Calculated properties

crystal, symmetry, functional, result
inverse spinel Fe₂NiO₄, "Imma, #74", r2SCAN+U, √⟨u²⟩ per Cartesian component for Ni at 0 K 0.038 Å; √⟨u²⟩ per Cartesian component for Fe at 0 K 0.038 Å; √⟨u²⟩ per Cartesian component for O at 0 K 0.052 Å
SbBO₄, "I4₁/amd, #141", r2SCAN, √⟨u²⟩ per Cartesian component for Sb at 0 K 0.027 Å; √⟨u²⟩ per Cartesian component for B at 0 K 0.049 Å; √⟨u²⟩ per Cartesian component for O at 0 K 0.050 Å
berlinite-type GaPO₄, -, r2SCAN, √⟨u²⟩ per Cartesian component for Ga at 0 K 0.040 Å; √⟨u²⟩ per Cartesian component for P at 0 K 0.042 Å; √⟨u²⟩ per Cartesian component for O at 0 K 0.062 Å
cubic spinel In₂CdO₄, -, r2SCAN, √⟨u²⟩ per Cartesian component for Cd at 0 K 0.038 Å; √⟨u²⟩ per Cartesian component for In at 0 K 0.033 Å; √⟨u²⟩ per Cartesian component for O at 0 K 0.054 Å
Na4(AsO4)(OH), Pnma, r2SCAN, √⟨u²⟩ per Cartesian component for Na at 0 K 0.069 Å; √⟨u²⟩ per Cartesian component for H at 0 K 0.151 Å; √⟨u²⟩ per Cartesian component for As at 0 K 0.039 Å; √⟨u²⟩ per Cartesian component for O at 0 K 0.067 Å
PdIn6Ga2O8, Fm-3m, r2SCAN, √⟨u²⟩ per Cartesian component for Pd at 0 K 0.031 Å; √⟨u²⟩ per Cartesian component for In at 0 K 0.035 Å; √⟨u²⟩ per Cartesian component for Ga at 0 K 0.037 Å; √⟨u²⟩ per Cartesian component for O at 0 K 0.055 Å
Ag2PO3F, C2/c, r2SCAN, √⟨u²⟩ per Cartesian component for Ag at 0 K 0.052 Å; √⟨u²⟩ per Cartesian component for P at 0 K 0.048 Å; √⟨u²⟩ per Cartesian component for O at 0 K 0.068 Å; √⟨u²⟩ per Cartesian component for F at 0 K 0.073 Å
CuCaAs₂O₇, "P2₁/c, #14", r2SCAN, √⟨u²⟩ per Cartesian component for Ca at 0 K 0.051 Å; √⟨u²⟩ per Cartesian component for Cu at 0 K 0.042 Å; √⟨u²⟩ per Cartesian component for As at 0 K 0.036 Å; √⟨u²⟩ per Cartesian component for O at 0 K 0.061 Å
CuHo₂Ge₄O₁₂, "P1̄, #2", r2SCAN, √⟨u²⟩ per Cartesian component for Ho at 0 K 0.031 Å; √⟨u²⟩ per Cartesian component for Cu at 0 K 0.042 Å; √⟨u²⟩ per Cartesian component for Ge at 0 K 0.036 Å; √⟨u²⟩ per Cartesian component for O at 0 K 0.059 Å
Al₂Ru₃La₅, "I2₁3, #199", r2SCAN, √⟨u²⟩ per Cartesian component for La at 0 K 0.040 Å; √⟨u²⟩ per Cartesian component for Ru at 0 K 0.045 Å; √⟨u²⟩ per Cartesian component for Al at 0 K 0.054 Å
tetragonal VLaO₄, -, r2SCAN, √⟨u²⟩ per Cartesian component for La at 0 K 0.033 Å; √⟨u²⟩ per Cartesian component for V at 0 K 0.038 Å; √⟨u²⟩ per Cartesian component for O at 0 K 0.063 Å
Ba3Sc2F12, P4/mbm, r2SCAN, √⟨u²⟩ per Cartesian component for Ba at 0 K 0.038 Å; √⟨u²⟩ per Cartesian component for Sc at 0 K 0.042 Å; √⟨u²⟩ per Cartesian component for F at 0 K 0.064 Å
Al₂Ti, "Cmmm, #65", r2SCAN, √⟨u²⟩ per Cartesian component for Ti at 0 K 0.041 Å; √⟨u²⟩ per Cartesian component for Al at 0 K 0.049 Å
KCs₂As, "P6₃/mmc, #194", r2SCAN+rVV10, √⟨u²⟩ per Cartesian component for Cs at 0 K 0.054 Å; √⟨u²⟩ per Cartesian component for K at 0 K 0.074 Å; √⟨u²⟩ per Cartesian component for As at 0 K 0.056 Å
Ti5GaSb2, I4/mcm, r2SCAN, √⟨u²⟩ per Cartesian component for Ti at 0 K 0.043 Å; √⟨u²⟩ per Cartesian component for Ga at 0 K 0.039 Å; √⟨u²⟩ per Cartesian component for Sb at 0 K 0.034 Å
NaAlI4, Pnma, r2SCAN+rVV10, √⟨u²⟩ per Cartesian component for Na at 0 K 0.090 Å; √⟨u²⟩ per Cartesian component for Al at 0 K 0.058 Å; √⟨u²⟩ per Cartesian component for I at 0 K 0.054 Å
Ca₃Na₂Si₃O₁₀, "C2/c, #15", r2SCAN, √⟨u²⟩ per Cartesian component for Na at 0 K 0.065 Å; √⟨u²⟩ per Cartesian component for Ca at 0 K 0.048 Å; √⟨u²⟩ per Cartesian component for Si at 0 K 0.042 Å; √⟨u²⟩ per Cartesian component for O at 0 K 0.058 Å
ScNiON, "P4/mmm, #123", r2SCAN, √⟨u²⟩ per Cartesian component for Ni at 0 K 0.041 Å; √⟨u²⟩ per Cartesian component for Sc at 0 K 0.039 Å; √⟨u²⟩ per Cartesian component for O at 0 K 0.057 Å; √⟨u²⟩ per Cartesian component for N at 0 K 0.051 Å
SbSiSe₃, "R3̄, #148", r2SCAN+rVV10, √⟨u²⟩ per Cartesian component for Sb at 0 K 0.045 Å; √⟨u²⟩ per Cartesian component for Si at 0 K 0.051 Å; √⟨u²⟩ per Cartesian component for Se at 0 K 0.047 Å
Al₂Sr₃O₆, "I4/mmm, #139", r2SCAN, √⟨u²⟩ per Cartesian component for Sr at 0 K 0.037 Å; √⟨u²⟩ per Cartesian component for Al at 0 K 0.042 Å; √⟨u²⟩ per Cartesian component for O at 0 K 0.056 Å
AlY₂Si₂, "Immm, #71", r2SCAN, √⟨u²⟩ per Cartesian component for Y at 0 K 0.037 Å; √⟨u²⟩ per Cartesian component for Al at 0 K 0.055 Å; √⟨u²⟩ per Cartesian component for Si at 0 K 0.050 Å
Y2CuInS4, Cmcm, r2SCAN, √⟨u²⟩ per Cartesian component for Y at 0 K 0.040 Å; √⟨u²⟩ per Cartesian component for Cu at 0 K 0.051 Å; √⟨u²⟩ per Cartesian component for In at 0 K 0.059 Å; √⟨u²⟩ per Cartesian component for S at 0 K 0.053 Å
TaSm₃O₇, "C222₁, #20", r2SCAN, √⟨u²⟩ per Cartesian component for Sm at 0 K 0.032 Å; √⟨u²⟩ per Cartesian component for Ta at 0 K 0.027 Å; √⟨u²⟩ per Cartesian component for O at 0 K 0.057 Å
SnAg₆F₁₂, "R3̄, #148", r2SCAN, √⟨u²⟩ per Cartesian component for Ag at 0 K 0.047 Å; √⟨u²⟩ per Cartesian component for Sn at 0 K 0.038 Å; √⟨u²⟩ per Cartesian component for F at 0 K 0.078 Å